Simulation summary

compound & case & functional & remark & result \\
\hline
amorphous SiO2 with 4.1 OH per nm² & reaction O-H* + Mo(MeCp)(CO)2(NO) → O-Mo(CO)2(NO)* + MeCpH (Mo(MeCp)(CO)2(NO) = dicarbonyl(methylcyclopentadienyl)(nitrosyl)molybdenum) at a full inhibitor layer of (dimethylamino)trimethylsilane (bound by SiMe3(NMe2) + H* → SiC3H9* + C2H7N; 2.8 per nm²), 1.45 nm² cell, gas at 10 Pa & transition-state theory on rev-vdW-DF2//r2SCAN+rVV10 & not checked against measurements; a higher saddle may lie on the way; a structure isn't fully relaxed; from a constrained structure, not a true saddle; one patch of a glass that a learned potential made; the slab has a lower form; with estimated vibrations & log10 of the first-order rate constant for reaction of the adsorbed species, in s⁻¹, at 250 °C -22.8 \\
amorphous HfO2 with 6.7×10¹⁴ OH/cm² & reaction O-H* + HfCl4 → O-HfCl3* + HCl at a full inhibitor layer of benzoic acid (bound by PhCOOH + OH* → C7H5O2* + H2O; 5.0 per nm²), 1.19 nm² cell, gas at 10 Pa & transition-state theory on HSE06-D3(BJ)//r2SCAN+rVV10 & not checked against measurements; from a constrained structure, not a true saddle; one patch of a glass that a learned potential made; with estimated vibrations & log10 of the first-order rate constant for reaction of the adsorbed species, in s⁻¹, at 250 °C -27.3 \\
Ru(0001) (clean surface) & reaction HfCl4 → HfCl3* + Cl* at a full inhibitor layer of CF3C2H4SH (bound by CF3C2H4SH → C3H4SF3* + ½ H2; 5.7 per nm²), 1.57 nm² cell, gas at 10 Pa & transition-state theory on optB88-vdW//r2SCAN+rVV10 & not checked against measurements; an inhibitor lifts off the surface, over an unknown barrier; from a constrained structure, not a true saddle; includes a rearrangement of the surface; the inhibitors move aside, over an unknown barrier; the top may be a constrained point on the way into the layer; with estimated vibrations & log10 of the first-order rate constant for reaction of the adsorbed species, in s⁻¹, at 250 °C -18.5 \\
bare Mo(110) & reaction Mo(CO)6 → Mo(CO)5* + CO* at a full inhibitor layer of 3-hexyne (bound by hexyne → C6H9* + ½ H2; 3.3 per nm²), less one molecule per cell,, 1.54 nm² cell, gas at 10 Pa & transition-state theory on rev-vdW-DF2//r2SCAN+rVV10 & not checked against measurements; from a constrained structure, not a true saddle; other bonds change too; the inhibitors move aside, over an unknown barrier; the top may be a constrained point on the way into the layer; with estimated vibrations & log10 of the first-order rate constant for reaction of the adsorbed species, in s⁻¹, at 250 °C 10.6; log10 of the reverse rate constant in s⁻¹ at 250 °C -16.3; log10 of the reactive sticking probability at 250 °C -5.7 \\
(2×1)-reconstructed Si0.5Ge0.5(100) with each dimer atom capped by one H & reaction MoO2Cl2 → MoO2Cl* + Cl* (opening one of the surface's Si-Ge bonds), 1.22 nm² cell, gas at 10 Pa & transition-state theory on HSE06-D3(BJ)//r2SCAN+rVV10 & r2SCAN+rVV10 missed its lab check on sticking probabilities; one random arrangement of the alloy; with estimated vibrations & log10 of the first-order rate constant for reaction of the adsorbed species, in s⁻¹, at 250 °C -3.2 \\
bare Pt(111) & reaction [C4H7O]* + Hf(NMe2)4 → NMe2* + [C4H7O]Hf(NMe2)3* (Hf(NMe2)4 = tetrakis(dimethylamido)hafnium) at a full inhibitor layer of butanal (bound by butanal → C4H7O* + ½ H2; 5.4 per nm²), less one molecule per cell,, 1.67 nm² cell, gas at 10 Pa & transition-state theory on rev-vdW-DF2//r2SCAN+rVV10 & not checked against measurements; from a constrained structure, not a true saddle; the reference layer relaxed to a lower form; with estimated vibrations & log10 of the first-order rate constant for reaction of the adsorbed species, in s⁻¹, at 250 °C -5.8 \\
Cu(111) (clean surface) & reaction Cu(hfac)2 → Cu(hfac)* + hfac* (Cu(hfac)2 = bis(hexafluoroacetylacetonato)copper) at a full inhibitor layer of aniline (bound by aniline → C6H6N* + ½ H2; 5.4 per nm²), less one molecule per cell,, 1.48 nm² cell, gas at 10 Pa & transition-state theory on rev-vdW-DF2//r2SCAN+rVV10 & not checked against measurements; a lower path may exist; crowded by its periodic images; from a constrained structure, not a true saddle; other bonds change too; with estimated vibrations & log10 of the first-order rate constant for reaction of the adsorbed species, in s⁻¹, at 250 °C -38.0 \\
hydroxylated hexagonal La2O3(0001) slab with a surface OH concentration of 10.0 nm⁻² & reaction Ru(tmm)(CO)3 → Ru(tmm)(CO)2* + CO (Ru(tmm)(CO)3 = tricarbonyl(trimethylenemethane)ruthenium) at a full inhibitor layer of aniline (bound by aniline + OH* → C6H6N* + H2O; 3.3 per nm²), less one molecule per cell,, 1.20 nm² cell, gas at 10 Pa & transition-state theory on optB88-vdW//r2SCAN+rVV10 & not checked against measurements; the slab has a lower form; the surface has many forms, and lower ones may exist; with estimated vibrations & log10 of the first-order rate constant for reaction of the adsorbed species, in s⁻¹, at 250 °C -5.3 \\
amorphous Si3N4 with 4.3×10¹⁴ cm⁻² NH2 and 4.3×10¹⁴ cm⁻² NH & reaction [C6H5O]* + Ru(EtCp)2 → EtCp* + [C6H5O]Ru(EtCp) (Ru(EtCp)2 = bis(ethylcyclopentadienyl)ruthenium) at a full inhibitor layer of phenol (bound by phenol → C6H5O* + H*; 1.7 per nm²), less one molecule per cell,, 1.16 nm² cell, gas at 10 Pa & transition-state theory on ωB97M-V//r2SCAN+rVV10 & not checked against measurements; from a constrained structure, not a true saddle; its edge-sharing tetrahedra may be unusually reactive; one patch of a glass that a learned potential made; the slab has a lower form; with estimated vibrations & log10 of the first-order rate constant for reaction of the adsorbed species, in s⁻¹, at 250 °C -42.3 \\
hydroxylated m-ZrO2(-111) with 4.5 × 10¹⁴ bridging OH/cm² & reaction MoCl5 → MoCl4* + Cl* at a full inhibitor layer of acetylacetone (enol) (bound by Hacac + OH* → C5H7O2* + H2O; 3.0 per nm²), 1.33 nm² cell, gas at 10 Pa & transition-state theory on optB88-vdW//r2SCAN+rVV10 & not checked against measurements; from a constrained structure, not a true saddle; the adsorbed precursor is ionized, so this holds only at about one per cell; the inhibitors move aside, over an unknown barrier; the top may be a constrained point on the way into the layer; with estimated vibrations & log10 of the first-order rate constant for reaction of the adsorbed species, in s⁻¹, at 400 °C -1.1 \\
bare cubic TaN(100), distorted & reaction Ru(EtCp)2 → C14H17Ru* + H* (by C-H scission, on the surface's metal atoms; Ru(EtCp)2 = bis(ethylcyclopentadienyl)ruthenium), 1.54 nm² cell, gas at 10 Pa & transition-state theory on rev-vdW-DF2//r2SCAN+rVV10 & this method missed its lab check on sticking probabilities; a higher saddle may lie on the way; a structure isn't fully relaxed; its electronic state is in doubt; the ideal slab's distortion is peculiar to this cell; with estimated vibrations & log10 of the first-order rate constant for reaction of the adsorbed species, in s⁻¹, at 250 °C 2.4 \\
W(110) (clean surface) & reaction SiH3(NSi2H6) → SiH3(NSi2H6)* (between the inhibitors) at a full inhibitor layer of aniline (bound by aniline → C6H6N* + ½ H2; 2.7 per nm²), 1.48 nm² cell, gas at 10 Pa & transition-state theory on optB88-vdW//r2SCAN+rVV10 & not checked against measurements; from a constrained structure, not a true saddle; the inhibitors move aside, over an unknown barrier; the top may be a constrained point on the way into the layer; with estimated vibrations & log10 of the first-order rate constant for reaction of the adsorbed species, in s⁻¹, at 250 °C 8.5 \\
amorphous Ta2O5 with 4.7 OH per nm² & reaction O-H* + MoCp2H2 → O-MoH2(C5H5)* + CpH (MoCp2H2 = bis(cyclopentadienyl)dihydridomolybdenum), 1.27 nm² cell, gas at 10 Pa & transition-state theory on rev-vdW-DF2//r2SCAN+rVV10 & this method missed its lab check on sticking probabilities; one patch of a glass that a learned potential made; the slab has a lower form; with estimated vibrations & log10 of the first-order rate constant for reaction of the adsorbed species, in s⁻¹, at 250 °C -4.4 \\
(NH2 + H)/Si(100)-(2×1) (1 NH2 and 1 H per dimer, all NH2 on the same side of the row) & reaction MoCl5 → MoCl5* (in which the surface's Si-Si bond parts), 1.18 nm² cell, gas at 10 Pa & transition-state theory on HSE06-D3(BJ)//r2SCAN+rVV10 & r2SCAN+rVV10 missed its lab check on sticking probabilities; includes a rearrangement of the surface; its electronic state is in doubt; the adsorbed molecule has a nearly broken bond; with estimated vibrations & log10 of the first-order rate constant for reaction of the adsorbed species, in s⁻¹, at 250 °C -7.3 \\
bare TiN(100) surface & reaction Ru(tmm)(CO)3 → Ru(tmm)(CO)2* + CO* (Ru(tmm)(CO)3 = tricarbonyl(trimethylenemethane)ruthenium) at a full inhibitor layer of diethyl sulfide (bound by Et2S → C2H5S* + C2H5*; 2.2 per nm²), 1.78 nm² cell, gas at 10 Pa & transition-state theory on optB88-vdW//r2SCAN+rVV10 & not checked against measurements; a higher saddle may lie on the way; an unconfirmed saddle; other bonds change too; with estimated vibrations & log10 of the first-order rate constant for reaction of the adsorbed species, in s⁻¹, at 250 °C -6.4 \\
AlN(0001), with NH2 on three in four of the top Al atoms and NH3 on the rest, carrying the product of N-H* + MoO2(acac)2 → N-MoO(OH)(acac)2* & reaction MoO(OH)(acac)2* + H2 → (MoO(OH)(acac)2·H2)* (with its H-H bond parted), 1.00 nm² cell, gas at 10 Pa & transition-state theory on rev-vdW-DF2//r2SCAN+rVV10 & not checked against measurements; the path was followed in a higher electronic state; the polar slab has an unscreened field; the precursor's own reaction is doubtful; the reference surface relaxed to a lower form; with estimated vibrations & log10 of the first-order rate constant for reaction of the adsorbed species, in s⁻¹, at 250 °C -3.1 \\
bare TiC(100) surface & reaction HfCp(NMe2)3 → C11H22HfN3* + H* (by C-H scission; HfCp(NMe2)3 = (cyclopentadienyl)tris(dimethylamido)hafnium), 1.21 nm² cell, gas at 10 Pa & transition-state theory on rev-vdW-DF2//r2SCAN+rVV10 & this method missed its lab check on sticking probabilities; with estimated vibrations & log10 of the first-order rate constant for reaction of the adsorbed species, in s⁻¹, at 250 °C 2.9 \\
unpassivated (010)-oriented NiSi (Pnma axes, with b the smallest lattice constant) & reaction [C4H9S]* + Hf(NMe2)4 → NMe2* + [C4H9S]Hf(NMe2)3 (Hf(NMe2)4 = tetrakis(dimethylamido)hafnium) at a full inhibitor layer of butanethiol (bound by BuSH → C4H9S* + H*; 4.4 per nm²), 1.13 nm² cell, gas at 10 Pa & transition-state theory on rev-vdW-DF2//r2SCAN+rVV10 & not checked against measurements; crowded by its periodic images; from a constrained structure, not a true saddle; the slab has a lower form; with estimated vibrations & log10 of the first-order rate constant for reaction of the adsorbed species, in s⁻¹, at 250 °C -35.2 \\
amorphous Al2O3 with 7.2 OH per nm² & reaction O-H* + Mo(NtBu)2(NMe2)2 → O-Mo(NtBu)2(NMe2)* + HNMe2 (Mo(NtBu)2(NMe2)2 = bis(tert-butylimido)bis(dimethylamido)molybdenum) at a full inhibitor layer of ethanol (bound by EtOH + OH* → C2H5O* + H2O; 5.4 per nm²), less one molecule per cell,, 1.11 nm² cell, gas at 10 Pa & transition-state theory on rev-vdW-DF2//r2SCAN+rVV10 & not checked against measurements; crowded by its periodic images; from a constrained structure, not a true saddle; one patch of a glass that a learned potential made; the slab has a lower form; the top may be a constrained point on the way into the layer; with estimated vibrations & log10 of the first-order rate constant for reaction of the adsorbed species, in s⁻¹, at 250 °C -11.8 \\
amorphous MoO3 with an OH density of 4.1 nm⁻², as a model of native Mo oxide & reaction MoCp2H2 → MoH(C5H5)2* + H* (MoCp2H2 = bis(cyclopentadienyl)dihydridomolybdenum), 1.46 nm² cell, gas at 10 Pa & transition-state theory on optB88-vdW//r2SCAN+rVV10 & r2SCAN+rVV10 missed its lab check on sticking probabilities; one patch of a glass that a learned potential made; the path was followed in a higher electronic state & log10 of the first-order rate constant for reaction of the adsorbed species, in s⁻¹, at 250 °C 3.6; log10 of the reverse rate constant in s⁻¹ at 250 °C 12.7; log10 of the gross forward rate per site in s⁻¹ at 250 °C, not corrected for the reverse reaction 3.5 \\
disordered RuO2 layer on Ru(0001), with 3.8 OH per nm² (a model of ruthenium's native oxide), carrying the product of O-H* + MoOCl4 → O-MoOCl3* + HCl & reaction MoOCl3* + H2 → MoHCl3(OH)*, 1.57 nm² cell, gas at 10 Pa & transition-state theory on optB88-vdW//r2SCAN+rVV10 & not checked against measurements; its electronic state is in doubt; one patch of a glass that a learned potential made; with estimated vibrations & log10 of the first-order rate constant for reaction of the adsorbed species, in s⁻¹, at 250 °C -1.1 \\
bare NiAl(110) surface & reaction MoO2Cl2 → MoO2Cl2* (between the inhibitors) at a full inhibitor layer of butanethiol (bound by BuSH → C4H9S* + ½ H2; 6.5 per nm²), less one molecule per cell,, 0.92 nm² cell, gas at 10 Pa & transition-state theory on rev-vdW-DF2//r2SCAN+rVV10 & not checked against measurements; from a constrained structure, not a true saddle; the adsorbed precursor is ionized, so this holds only at about one per cell; the reference layer relaxed to a lower form; the top may be a constrained point on the way into the layer; with estimated vibrations & log10 of the first-order rate constant for reaction of the adsorbed species, in s⁻¹, at 400 °C 4.7 \\
Co(0001) (clean surface) & reaction Ru(tmm)(CO)3 → Ru(tmm)(CO)2* + CO* (Ru(tmm)(CO)3 = tricarbonyl(trimethylenemethane)ruthenium) at a full inhibitor layer of ethanol (bound by EtOH → C2H5O* + ½ H2; 5.4 per nm²), less one molecule per cell,, 1.47 nm² cell, gas at 10 Pa & transition-state theory on rev-vdW-DF2//r2SCAN+rVV10 & not checked against measurements; from a constrained structure, not a true saddle; the reference layer relaxed to a lower form; the top may be a constrained point on the way into the layer; with estimated vibrations & log10 of the first-order rate constant for reaction of the adsorbed species, in s⁻¹, at 250 °C 2.1 \\
Ge(100)-(2×1), with one H on each dimer atom & reaction MoOCl4 → MoOCl3* + Cl*, 1.28 nm² cell, gas at 10 Pa & transition-state theory on optB88-vdW//r2SCAN+rVV10 & r2SCAN+rVV10 missed its lab check on sticking probabilities; an electron probably moves on adsorption; the saddle may be that of another motion; with estimated vibrations & log10 of the first-order rate constant for reaction of the adsorbed species, in s⁻¹, at 250 °C 3.7 \\